First-principles data

Formula & Space group & System & Functional & Remark & Calculated band-gap energy [eV] & measured \\
\hline
SiGeO4 & I41md & - & PBE0@PBE & - & 5.88 & - \\
Ga2PSb & P-4m2 & +3% biaxial strain in the (001) plane & HSEsol & - & 0.68 & - \\
w-BN & P6₃mc, No. 186 & -3% biaxial strain in the (10-10) plane & GW (G₀W₀@PBE) & - & 6.73 & unstrained BN (phase not stated): band gap 6.4 eV (300 K, indirect) \\
rock-salt KCl & Fm-3m & - & GW (G₀W₀@PBE) & - & 8.11 & band gap 8.7 eV (single crystal, direct) \\
VS₂ & - & two-dimensional (2D) nanosheet, on the lattice of TaS2 & GGA-PBE & doubtful: so small a gap may close between the k-points & 0.08 & - \\
Sn₂Cu₅Ag & Pm, No. 6 & -0.5% biaxial strain in the (001) plane & RPBE & - & 0.00 & - \\
SnAsSe₃ & - & two-dimensional (2D) nanosheet, +1.2% uniaxial strain in its plane, at right angles to a shortest lattice vector & HSE03 & doubtful: the k-points may have missed a band edge, or a crossing of bands & 0.97 & - \\
Bi₃Te₂Se & P-3m1, No. 164 & on the lattice of Bi3Te2S & HSE & doubtful: the step to a band edge, which was taken from another method's bands, may not hold here & 0.00 & - \\